DFT results

4H-SiC [P63mc], Ga on Si's site next to a vacancy of C, on the hexagonal site of Si and the quasi-cubic site of C, net spin 0 μB at charge +1 and 1 μB at charge 0; hybrid DFT (HSE06) (remark: such energies were too low in their lab check); vertical PL energy, conduction band electron captured by the defect at q = +1: 0.59 eV; E_abs for electron photoemission to the conduction band from q = 0 (vertical): 1.56 eV; vertical transition energy for radiative hole capture, initial charge state 0: 1.58 eV; E_abs for hole photoemission to the valence band from q = +1 (vertical): 2.55 eV
monoclinic HfO2, complex formed by a vacant oxygen site and tin incorporated on the hafnium sublattice (Va_{O}–Sn_{Hf}), 3-coordinate O site, mean O–Hf bond length 2.08 Å, spin-only moments 1 μB (charge -1) and 0 μB (charge -2); DD-r2SCAN (remark: the host also self-traps holes; such values missed their lab check); vertical transition energy for radiative hole capture, initial charge state -2: 4.84 eV; E_abs for hole photoemission to the valence band from q = -1 (vertical): 6.39 eV